Simulation summary

According to GW (G₀W₀@PBEsol), zircon-type BTaO4 has a calculated VBM–CBM gap of 5.3 eV.
At the GW (G₀W₀@PBE) level, In2Al2SbAsP2 (space group Pmm2) (1 + 1 superlattice) shows a calculated VBM–CBM gap of 1.0 eV.
At the rSCAN level, ordered Hf0.75Ti0.25 (space group P4/mmm) shows a calculated VBM–CBM gap of 0.0 eV.
At the LDA level, a two-dimensional (2D) nanosheet of molybdenum ditelluride (two layers, parallel, Te over a hollow) shows a calculated VBM–CBM gap of 0.9 eV.